compound; symmetry; functional; ΔE_f [eV per atom]; measured
monoclinic PbBaP2Se6; Pc; r2SCAN+rVV10; -0.8; -
monoclinic Sr4MgCrO10C2; C2; r2SCAN+U+rVV10; -2.6; -
hexagonal Pt2Yb; P6/mmm; r2SCAN; -1.0; -
orthorhombic MnCoCsS3; C222_1; r2SCAN+rVV10; -1.0; -
rhombohedral SnCaN2; R-3m; PBE; -0.4; -
ThIr2B2; P6222; r2SCAN; -0.8; -
SrTiF4; I41/amd; r2SCAN+U; -3.8; -
tetragonal CaLi2As2; I4/mmm; r2SCAN+rVV10; -0.9; -
orthorhombic Ta2CuLiS4; Pnnm; r2SCAN+rVV10; -1.1; -
tetragonal Os2BaAs2; I4/mmm; PBE; -0.4; -
LiBF4; I41/amd; r2SCAN; -3.1; LiBF4 (P3121): formation enthalpy -1838.4 kJ/mol (298 K)
orthorhombic Be2Cu5Y3Si5; Imm2; PBE; -0.5; -
tetragonal Mn2Li3GeP; P4mm; PBE; -0.4; -
rhombohedral AgLi5As2; R3m; r2SCAN+rVV10; -0.6; -
tetragonal MnRbAs; P4/nmm; r2SCAN+rVV10; -0.7; -
orthorhombic Rh2GdSi; Pnma; r2SCAN; -1.0; -